Computed values

| Crystal | Space group | Case | Functional | Remark | Result |
|---|---|---|---|---|---|
| vacancy-ordered double perovskite TiCs₂Cl₆ | - | - | PW91 | without LO-TO splitting | highest zone-center phonon frequency 321 cm⁻¹ |
| NaAgCl₂ | R3̄m | - | PET-OMat-S (machine-learned potential) | - | elastic constant C44 7.26 GPa |
| Sn2GeSeTe2 | P3m1 | - | PET-OMat-S (machine-learned potential) | - | lowest optical phonon at the zone centre (negative if imaginary) 43.16 cm⁻¹ |
| ordered Sc₀.₅In₀.₅N | P3m1 | external pressure of 5 GPa | PBEsol | doubtful | hole mass (harmonic mean over directions) 1.540 m_e; elastic constant C33 146.5 GPa; Poisson's ratio (Hill average) 0.373; longitudinal speed of sound in a polycrystal 6.200 km/s |